L10 NiFe, +0.75% uniaxial strain along [001]
functional: CHGNet 0.3.0 (machine-learned potential)
remark: without LO-TO splitting
top optical phonon: 162 cm-1

PtGe (platinum monogermanide) (F-43m)
functional: RPBE
density of states within about 0.2 eV of the Fermi level: 0.455 states/eV per atom
mean Fermi velocity: 8.865 10⁵ m/s
elastic constant C44: 1.65 GPa